Simulation summary

[MACE-MPA-0 (machine-learned potential)] Ca2OS (No. 166): isotropic shear modulus μ (Hill approximation) = 46.24 GPa, Hill-averaged Young's modulus = 116.0 GPa, second-order elastic constant C11 = 136.5 GPa, second-order elastic constant C12 = 59.57 GPa, second-order elastic constant C13 = 45.30 GPa, second-order elastic constant C33 = 136.7 GPa
[GGA-PBEsol] Rh7Pt (Fm-3m) (remark: without LO-TO splitting): highest-frequency Γ mode without LO–TO splitting = 246 1/cm
[HSE06+BSE] Zn2CaH3O3F3 (No. 8): binding energy E_bind of the lowest momentum-direct exciton = 0.927 eV, spectral position of the lowest-energy bright exciton = 4.679 eV, real part of the complex refractive index at 589 nm with excitonic effects = 1.642
[r²SCAN+SOC] Ga2InBAs4 (No. 25) (remark: doubtful: it includes the strain energy of another functional's geometry): enthalpy of formation = -0.17 eV per atom